Calculated properties

| Formula | Space group | Functional | Cell volume per atom [Å^3/atom] |
|---|---|---|---|
| trigonal Ag₆BrCl₅ | P3m1, No. 156 | r2SCAN+rVV10 | 25 |
| Ba2GaAl3 | Pmm2 | DFT-r2SCAN | 31 |
| tetragonal Ti₈Hf | I4/mmm, No. 139 | DFT-r2SCAN | 18 |
| rhombohedral CuPd₃Sb₈ | R3̄, No. 148 | DFT-r2SCAN | 23 |
| type-I clathrate Ba₄Si₂₃ | - | DFT-r2SCAN | 21 |
| monoclinic Al₂AuLa₈ | C2/m, No. 12 | DFT-r2SCAN | 32 |
| trigonal MoNbRbO₆ | P3, No. 143 | DFT-r2SCAN | 17 |
| Ba3Ag4 | C2/m | DFT-r2SCAN | 34 |
| triclinic C₁₈H₂₀Cd₂N₁₀O₁₂ | P1̄, No. 2 | r2SCAN+rVV10 | 9 |
| tetragonal IrMn₄Zr₅ | P4/mmm, No. 123 | DFT-r2SCAN | 19 |
| rhombohedral InCuRu₂Sc₄ | R3̄m, No. 166 | DFT-r2SCAN | 18 |
| triclinic C₂₄H₁₈Cl₄Mn₂N₁₂ | P1̄, No. 2 | r2SCAN+rVV10 | 11 |